| Compound | Space group | System | Theory | Formation energy [eV atom⁻¹] |
|---|---|---|---|---|
| ordered Ge0.5Si0.5S2 | I-4, No. 82 | - | DFT (r2SCAN) | -0.57 |
| strontium rhodium oxide (Sr2RhO4) | I4/mmm, No. 139 | - | DFT (r2SCAN) | -2.21 |
| ordered MnSb0.75As0.25 | P-6m2, No. 187 | - | DFT (r2SCAN) | -0.26 |
| Bi2S0.312Se2.688 | Pnma, No. 62 | statistically disordered mixed crystal | r2SCAN+rVV10 | -0.43 |
| Ni21Sn2P4.333B1.667 | Fm-3m, No. 225 | statistically disordered mixed crystal | DFT (r2SCAN) | -0.36 |
| LiCaTmF6 | P42nm | - | DFT (r2SCAN) | -4.05 |
| Ac3NbO6Cl3 | P2_1/m, No. 11 | - | DFT (r2SCAN) | -3.23 |
| V0.5Mn0.5B | Cmcm, No. 63 | statistically disordered mixed crystal | DFT (r2SCAN) | -0.64 |
| Tl2SrGeO4 | Pmn2_1, No. 31 | - | r2SCAN+rVV10 | -1.80 |
| CaGe3Se4 | Pm, No. 6 | - | r2SCAN+rVV10 | -0.70 |
| Li4InAsO6 | C2, No. 5 | - | DFT (r2SCAN) | -1.95 |
| chromium niobium fluoride (CrNbF6) | I4/mmm, No. 139 | - | r2SCAN+U | -3.05 |
| zirconium nickel phosphide (Zr2Ni12P7) | P-6, No. 174 | - | DFT (r2SCAN) | -0.78 |
| In2Si1.5Ge0.5O7 | C2/m, No. 12 | statistically disordered mixed crystal | DFT (r2SCAN) | -2.34 |
| lead indium fluoride (PbIn2F4) | I4/mmm, No. 139 | - | r2SCAN+rVV10 | -2.16 |
| barium magnesium silicide (Ba2Mg3Si4) | C2/m, No. 12 | - | DFT (r2SCAN) | -0.41 |
| LuCoC | P42/mmc | - | DFT (r2SCAN) | -0.39 |
| vanadium molybdenum oxide (VMo2O6) | P4_2/mnm, No. 136 | - | DFT (r2SCAN) | -2.27 |
| tin tantalum sulfide (SnTaS2) | P6_3/mmc, No. 194 | - | DFT (r2SCAN) | -0.94 |
| BaSi4O9 | P-6c2, No. 188 | - | DFT (r2SCAN) | -3.10 |
| CdSe0.9Te0.1 | P63mc | random alloy | r2SCAN+rVV10 | -0.70 |
| CoRuMnSn | Fm-3m, No. 225 | statistically disordered mixed crystal | DFT (r2SCAN) | -0.15 |
| Pu3IBr7 | Cm, No. 8 | - | r2SCAN+rVV10 | -1.81 |
| Al1.25Sc0.75O3 | R-3c | random alloy | DFT (r2SCAN) | -3.43 |